First-principles data

Within r²SCAN with semicore states, an O atom (bonded to 3 In and 1 Zn at 2.11 to 2.23 Å) in amorphous indium-zinc oxide (5:1 In:Zn) (undefected host, quenched structure no. 6) (remark: such values missed their lab check; a learned potential made the glass) is found to have a C_Q(¹⁷O) of 3.01 MHz.
Within DFT-r2SCAN, an O atom (bonded to 1 In, 2 Ga and 1 Zn; 2.94 Å from the defect) at interstitial H (charge +1; as a hydroxyl; nearest metals Zn at 2.4 Å, Zn at 2.5 Å, In at 2.5 Å, Ga at 2.7 Å and In at 2.7 Å) in amorphous mixed oxide of indium, gallium and zinc in the atomic proportions 2:1:3 (remark: such values missed their lab check; a learned potential made the glass; includes a lasting rearrangement of the glass) is found to have a C_Q(¹⁷O) of 2.26 MHz and an EFG tensor asymmetry of 0.63.
Within DFT-r2SCAN, an O atom (bonded to 3 Ga; 3.97 Å from the defect) at an O vacancy holding one H (charge +1; as H on metal; the missing O was bonded to 2 Ga and 1 Zn; nearest metals Ga at 1.9 Å, Zn at 2.0 Å, Ga at 2.5 Å, Ga at 2.5 Å and Zn at 3.5 Å) in amorphous Ga-Zn oxide (Ga:Zn = 2:1) (remark: such values missed their lab check; a learned potential made the glass; includes a lasting rearrangement of the glass) is found to have a C_Q(¹⁷O) of 6.00 MHz and an EFG tensor asymmetry of 0.20.
Within DFT-r2SCAN, an O atom (bonded to 2 Ga and 1 Zn; 3.13 Å from the defect) at interstitial H (charge -1; as H on metal; nearest metals Zn at 1.6 Å, Zn at 1.7 Å, Ga at 2.8 Å, Ga at 3.3 Å and Zn at 3.4 Å) in amorphous gallium-zinc oxide (1:1 Ga:Zn) (remark: such values missed their lab check; a learned potential made the glass; usually not the lowest form at this charge; includes a lasting rearrangement of the glass) is found to have a C_Q(¹⁷O) of 5.07 MHz and an EFG tensor asymmetry of 0.34.
Within r²SCAN with semicore states, an O atom (bonded to 1 Ga and 2 Zn at 1.79 to 2.01 Å) in amorphous mixed oxide of indium, gallium and zinc in the atomic proportions 2:3:1 (undefected host, quenched structure no. 8) (remark: such values missed their lab check; a learned potential made the glass) is found to have a C_Q(¹⁷O) of 4.97 MHz.
Within DFT-r2SCAN, an O atom (bonded to 1 In, 1 Ga and 2 Zn; 3.09 Å from the defect) at an O vacancy holding two H (charge 0; as one H on metal and a hydroxyl; the missing O was bonded to 3 In; nearest metals In at 2.0 Å, In at 2.2 Å, In at 2.3 Å, Zn at 3.0 Å and In at 3.2 Å) in am-InGaZnO4 (remark: such values missed their lab check; a learned potential made the glass; includes a lasting rearrangement of the glass) is found to have a C_Q(¹⁷O) of -1.89 MHz and an EFG tensor asymmetry of 0.83.
Within HSE06 on r²SCAN geometries, an O atom (bonded to 4 Zn; 2.95 Å from the defect) at interstitial H (charge -1; as H on metal; nearest metals Zn at 1.6 Å, Zn at 1.8 Å, Zn at 2.9 Å, In at 2.9 Å and In at 3.1 Å) in amorphous In-Zn oxide (In:Zn = 2:1) (remark: such values missed their lab check; a learned potential made the glass; usually not the lowest form at this charge) is found to have a C_Q(¹⁷O) of 2.29 MHz.
Within DFT-r2SCAN, an O atom (bonded to 3 Ga; 3.20 Å from the defect) at an O vacancy with one H 2.4 Å away (charge -1; as H on metal; the missing O was bonded to 2 Ga and 1 Zn; the metals nearest to the vacant site are Ga at 1.5 Å, Zn at 1.7 Å, Ga at 2.1 Å, Ga at 2.6 Å and Ga at 2.9 Å) in amorphous gallium-zinc oxide (5:1 Ga:Zn) (remark: such values missed their lab check; a learned potential made the glass; metals trap two of the electrons; the sign means little, as η is near 1) is found to have a C_Q(¹⁷O) of 4.50 MHz and an EFG tensor asymmetry of 0.98.
Within LAK on r²SCAN geometries, an O atom (bonded to 3 Ga at 1.84 to 2.03 Å) (the higher in coupling of 2 such) in amorphous In-Ga oxide (In:Ga = 1:5) (defect-free, quenched sample 3) (remark: such values missed their lab check; a learned potential made the glass) is found to have a C_Q(¹⁷O) of 5.04 MHz.
An O atom (bonded to 1 In and 2 Ga; 2.80 Å from the defect) at interstitial H (charge -1; as H on metal; nearest metals In at 1.8 Å, In at 3.0 Å, Ga at 3.1 Å, Ga at 3.2 Å and Ga at 3.2 Å) in amorphous mixed oxide of indium, gallium and zinc in the atomic proportions 1:4:1 was studied in HSE06 on r²SCAN geometries (remark: such values missed their lab check; a learned potential made the glass; usually not the lowest form at this charge; includes a lasting rearrangement of the glass), where its C_Q(¹⁷O) equals 5.99 MHz.
An O atom (bonded to 2 In and 1 Ga; 2.85 Å from the defect) at interstitial H (charge -1; as H on metal; nearest metals In at 1.8 Å, In at 2.0 Å, Ga at 2.4 Å, Ga at 3.3 Å and Ga at 3.6 Å) in amorphous In-Ga oxide (In:Ga = 2:1) was studied in DFT-r2SCAN (remark: such values missed their lab check; a learned potential made the glass; usually not the lowest form at this charge), where its C_Q(¹⁷O) equals 5.31 MHz and its EFG tensor asymmetry equals 0.26.
Within HSE06 on r²SCAN geometries, an O atom (bonded to 4 Zn; 3.22 Å from the defect) at interstitial H (charge +1; as a hydroxyl; nearest metals Zn at 2.3 Å, Zn at 2.4 Å, Ga at 2.5 Å, Zn at 2.6 Å and Ga at 2.7 Å) in amorphous mixed oxide of indium, gallium and zinc in the atomic proportions 1:3:6 (remark: such values missed their lab check; a learned potential made the glass) is found to have a C_Q(¹⁷O) of -3.06 MHz.
An O atom (bonded to 1 In, 1 Ga and 1 Zn at 1.89 to 2.09 Å) in amorphous mixed oxide of indium, gallium and zinc in the atomic proportions 3:2:1 (undefected host, quenched structure no. 5) was studied in r²SCAN with semicore states (remark: such values missed their lab check; a learned potential made the glass), where its C_Q(¹⁷O) equals 5.43 MHz.
Within LAK on r²SCAN geometries, an O atom (bonded to 4 Ga; to 3 Ga without the defect; 2.29 Å from the defect) at interstitial H (charge -1; as H on metal; nearest metals Ga at 1.6 Å, Ga at 1.8 Å, Ga at 2.8 Å, Ga at 2.8 Å and Ga at 3.0 Å) in amorphous Ga2O3 (remark: such values missed their lab check; a learned potential made the glass; usually not the lowest form at this charge; includes a lasting rearrangement of the glass) is found to have a C_Q(¹⁷O) of 2.43 MHz.
Within LAK on r²SCAN geometries, an O atom (bonded to 3 In and 1 Ga at 1.86 to 2.27 Å) in amorphous indium-gallium oxide (3:1 In:Ga) (undefected host, quenched structure no. 6) (remark: such values missed their lab check; a learned potential made the glass) is found to have a C_Q(¹⁷O) of -1.60 MHz.
An O atom (bonded to 1 Ga and 3 Zn; 3.75 Å from the defect) at an O vacancy holding one H (charge -1; as H on metal; the missing O was bonded to 1 Ga and 3 Zn; nearest metals Zn at 1.8 Å, Zn at 1.9 Å, Ga at 2.3 Å, Zn at 2.4 Å and Zn at 3.3 Å) in amorphous gallium-zinc oxide (1:2 Ga:Zn) was studied in LAK on r²SCAN geometries (remark: such values missed their lab check; a learned potential made the glass; metals trap two of the electrons, and in HSE06 such forms are almost never as stable as charge +1; includes a lasting rearrangement of the glass), where its C_Q(¹⁷O) equals 2.59 MHz.
An O atom (bonded to 2 In and 2 Ga; to 2 In and 1 Ga without the defect; 2.61 Å from the defect) at interstitial H (charge -1; as H on metal; nearest metals In at 1.8 Å, Ga at 1.9 Å, Ga at 2.6 Å, In at 2.7 Å and Ga at 3.2 Å) in amorphous In-Ga oxide (In:Ga = 1:2) was studied in DFT-r2SCAN (remark: such values missed their lab check; a learned potential made the glass; usually not the lowest form at this charge), where its C_Q(¹⁷O) equals 3.07 MHz and its EFG tensor asymmetry equals 0.67.